## tetragonal ordered Mg0.2Hg0.4Zn0.4Se [I-4m2]
GGA-PBEsol results
formation enthalpy: -0.6 eV/atom

## Bi6S11I [P1], middle pair
PBEsol+D3(BJ) results
remark: doubtful: it includes the strain energy of another functional's geometry
pair interaction energy (negative = attractive): -0.829 eV

## YGe3 [Cmcm], (110) surface, 11.8 Å film
r²SCAN results
work function: 3.1 eV

## monoclinic NiCu8Al3 [C2]
r²SCAN+SOC results
DOS within ~0.4 eV of E_F: 0.339 states/eV per atom

## BaSn5Te6 [C2/m], (010) surface, 20.4 Å film
r²SCAN+SOC results
computed band gap E_g: 0.5 eV

## hexagonal ScHfN2 [P63/mmc], C at the N position, site fraction 1/16
TM results
remark: doubtful: it includes the strain energy of another functional's geometry
substitution energy E_sub: 2.1 eV

## Ba2LaFeO6 [Fm-3m], neutral O vacancy, 30-atom cell, from the pure elements
GGA-PBEsol results
remark: not the ground state
E_f: 2.1 eV

## tetragonal Mg2MoPd9 [P4/mmm], neutral Mo vacancy, 48 atoms per supercell, pure elements as reference
MACE-MPA-0 (machine-learned potential) results
E_f: 1.0 eV

## β-Nb2C [P-31m], (11-20) face, 10.8 Å slab
GGA-PBEsol results
E_surf: 3.5 J/m^2

## tetragonal BaAg2InSe4 [I-42m]
r²SCAN+SOC results
remark: doubtful: the average over energy may be far from the value at the Fermi level itself, and can even change the other way
DOS within ~0.4 eV of E_F: 0.277 states/eV per atom

## tetragonal Pb2CdSnTe4 [P4mm], Bi at the Te position (next to 1 Cd, 1 Pb and 4 Sn), site fraction 1/16
LDA results
DOS within ~0.4 eV of E_F: 0.246 states/eV per atom

## HfCu4Zn4 [I4/mmm], (100) surface, 16.8 Å film
vdW-DF2 results
work function: 5.0 eV